DFT results

We ran ωB97M-V//ωB97X-D3(BJ) on the gas-phase dissociative ionization e⁻ + ScH(vinyl)2 → Sc(vinyl)2 + H⁺ + 2 e⁻ (remark: not checked against measurements) and found that its thermodynamic threshold energy at 0 K is 16.66 eV. When the gas-phase dipolar dissociation e⁻ + Ge(SiH3)3 → Ge(SiH3)2⁻ + SiH3⁺ + e⁻ is calculated with B2GP-PLYP-D3(BJ)//ωB97X-D3(BJ) (remark: not checked against measurements), the thermodynamic threshold energy at 0 K is 8.50 eV.